r2SCAN+rVV10 gives CoSn3F3 in R3m, rhombohedral a ¹¹⁹Sn Mössbauer quadrupole splitting ΔEQ of 5.25 mm/s.